{"formula": "alpha-Al₂O₃", "case": "Mn atom occupying an Al lattice site, spin-5/2 center with charge -1 and roughly C3 symmetry", "xc": "DD-PBE0 on HSE06 geometries", "sum of Al atomic spin populations [electrons]": 0.01, "sum of Mn atomic spin populations [electrons]": 4.60, "sum of O atomic spin populations [electrons]": 0.39}